First-principles data

- CaIrSi (space group P213): DFT (r2SCAN) volume 21.1 Å³/atom
- TiCdLi2Te4 (space group I-42m, tetragonal): r2SCAN+rVV10 volume 31.4 Å³/atom
- Sc37Si30S7 (space group Immm, orthorhombic): DFT (r2SCAN) volume 18.2 Å³/atom
- AlSbTe3 (space group R3m, rhombohedral): r2SCAN+rVV10 volume 33.2 Å³/atom
- thallium borohydride (space group F-43m, cubic): r2SCAN+rVV10 volume 12.6 Å³/atom
- Sn2Li2TeSe2 (space group R-3m, rhombohedral): r2SCAN+rVV10 volume 24.8 Å³/atom
- Al13Ti5Sc2 (space group P4/mmm, tetragonal): DFT (r2SCAN) volume 16.4 Å³/atom
- CaCo2Si2 (space group I4/mmm): DFT (r2SCAN) volume 14.7 Å³/atom